With PBE+D4, we obtain for tetragonal K<sub>2</sub>NaSbS<sub>4</sub> in I-42m (remark: doubtful: the cell and its end members may not have kept one structure) an E<sub>mix</sub> (ref. Na<sub>3</sub>SbS<sub>4</sub> and K<sub>3</sub>SbS<sub>4</sub>, both I-43m) of -5.973 meV/atom. Calculations on tetragonal KNa<sub>2</sub>SbS<sub>4</sub> in I-42m with SevenNet-l3i5 (machine-learned potential) (remark: doubtful: the cell and its end members may not have kept one structure) yield an E<sub>mix</sub> (ref. Na<sub>3</sub>SbS<sub>4</sub> and K<sub>3</sub>SbS<sub>4</sub>, both I-43m) of -1.815 meV/atom.